DFT results

RbPd5 (space group No. 191); DFT-PBE; calculated VBM–CBM gap: 0.00 eV
TlSbF6 (space group R-3); optB86b-vdW; mass per unit volume: 5.60 g/cm^3; formation energy with respect to competing phases: -159 meV per atom
Na2ScO2F (space group No. 164); DFT-r2SCAN; mass per unit volume: 3.35 g/cm^3; formation energy with respect to competing phases: 2 meV per atom; cohesive energy E_c: 5.18 eV atom⁻¹
K2Re3Se6 (space group C2/c), interstitial H; r²SCAN, against HSE06's band edges; E_C − E_D: 0.35 eV; acceptor ionisation energy (E_A − E_V): 1.60 eV; depth ΔE of the deepest defect level from the closer of E_c and E_v: 0.35 eV
ZrTiSi3Sb (space group No. 63); DFT-r2SCAN; atomic volume: 17.2 Å^3/atom
CuAlTe2 (space group No. 26); r²SCAN+D4; atomic volume: 27.1 Å^3/atom
BiRhTe (space group Pc), (10-1) surface; r²SCAN+rVV10; surface energy σ: 0.93 J/m2
EuHfP2 (space group R-3m); DFT-r2SCAN; site magnetic moment (max.): 6.63 Bohr magnetons; saturation magnetization: 0.00 T; magnitude of the spin polarisation P at the Fermi energy: 0.0 %; magnetic energy difference ΔE = E_other − E_FM (lowest-energy other order): -7 meV per magnetic atom
Ca2AsI (space group R-3m); derived from our DFT code (HSE06), and from the study of doping limits (r²SCAN+rVV10, against HSE06's band edges); Fermi energy range ΔE_F between the two doping limits: 2.35 eV
Ra2Ca2Bi2O (space group No. 139); r²SCAN with spin-orbit coupling; E_inv (r2SCAN, negative for inverted bands): 0.16 eV
Na3LaH2O2 (space group R-3m), element: Na, temperature: 600, vacancies: 2; PET-MAD, by classical dynamics (remark: an upper limit); log₁₀ of the sodium self-diffusion coefficient (or its upper limit) from molecular dynamics with a universal machine-learning potential at 600 K with 2% of Na sites vacant: -6.78 cm²/s; log₁₀ Na-ion conductivity (or upper bound) at 600 K with 2% Na vacancies from MD with a universal interatomic potential: -1.95 S/cm
β-SrBr2 (space group Fm-3m); DFT-r2SCAN; calculated VBM–CBM gap: 4.85 eV
Pb7Ge2Te10 (space group No. 166); DFT-r2SCAN; atomic volume: 33.2 Å^3/atom
SrB4O7 (space group No. 31); DFT-r2SCAN; bulk modulus K: 160 GPa
GaP, doped with 10^17.2 cm⁻³ Zn, grown at 500 °C with anion share 0 and 10^−2 bar of hydrogen, annealed at 500 °C; VASP (PBEsol with hybrid band edges); log₁₀(p/cm⁻³): 17.12; acceptor binding energy: 0.0451 eV; log10 of the solubility limit in cm⁻³: 16.87; supersaturation (μ − μ_sat): 0.0931 eV
WS2, doped with 10^20.52 cm⁻³ Nb, grown at 1100 °C with anion share 0.78; HSE06 defect energies with mass action; log₁₀(p/cm⁻³): 20.52; supersaturation (μ − μ_sat): -0.0884 eV
TbNi2B5C (space group No. 38); DFT-PBEsol; atomic volume: 8.8 Å^3/atom
Si: the Si(001) surface with 3 Si added, structure 405b2b; our DFT code (PBEsol); relative energy (starting structure = 0): -0.88 eV
CaPd6Sn (space group No. 123); r²SCAN, with faces that a learned potential relaxed and DFT didn't; nanoparticle formation energy ΔE_f at a size of 5 nm, using slab models relaxed only with a machine-learned interatomic potential: -0.299 eV atom⁻¹
Na3B2H6(BH4) (space group No. 6); DFT-r2SCAN; atomic volume: 10.9 Å^3/atom
DyCoSi3 (space group No. 107), (100) slab, NM calculation; DFT-r2SCAN; surface energy σ: 1.37 J/m2
NaCaAs (space group F-43m); DFT-HSE06; calculated minimum direct energy gap: 2.43 eV
Al2TeSe (space group No. 164), (0001) slab; HSE06, with the vacuum from r²SCAN+rVV10; HSE06-calculated ionization energy (IE): 5.48 eV; E_vac − E_C (HSE06): 3.83 eV
Li2BeSiO4 (space group I-4); DFT-PBEsol; ΔH_f: -2.66 eV atom⁻¹
Pd3Cu-covered palladium (111) slab strained by +1.4%; RPBE with the computational hydrogen electrode; η_ORR: 1.01 V
Pd3Au/Rh(111); our DFT code (PBE); d-band centre (ε_d): -2.22 eV; lowest swap energy with the first subsurface layer: 0.59 eV; deviation of OH above the scaling line: 0.10 eV; η_ORR: 0.713 V; η(HER): 0.17 V
Tl2CdCl4 (space group No. 4); DFT-HSE06; calculated minimum direct energy gap: 4.57 eV
Cd defect in 1e17 cm⁻³ doped Ga14In22N36 of thickness 700 nm; VASP (HSE06 on PBE+U geometries); power conversion efficiency (PCE): 14.1 %
monoclinic ScOF; r²SCAN+rVV10; E_ST(h⁺): 0.72 eV; energy of the self-trapped hole level above the valence band maximum: 2.19 eV
CsScMo2O8 (space group No. 164); DFT-r2SCAN; mass per unit volume: 3.46 g/cm^3; formation energy with respect to competing phases: -27 meV per atom; cohesive energy E_c: 5.80 eV atom⁻¹
TiCuGe2 (space group P-3m1); DFT-r2SCAN; atomic volume: 16.4 Å^3/atom
HoNi2P2 (space group No. 139), (103) slab; DFT-r2SCAN; adsorption energy of the undissociated H2 molecule with the r²SCAN meta-GGA: -0.19 eV